Simulation summary

| formula | theory | shortest In-C distance to the leaving ligand in the reactant [Å] | longest In-C distance to the leaving ligand in the reactant [Å] | total Wiberg-Mayer bond order to the leaving ligand | Bader charge on the leaving ligand in the reactant [e] | electronic dissociation energy to unrelaxed fragments [kJ/mol] |
|---|---|---|---|---|---|---|
| gas-phase reaction In(MeCp) → In + MeCp | PBE0-D3(BJ) | 2.600 | 2.630 | 1.15 | -0.53 | 334 |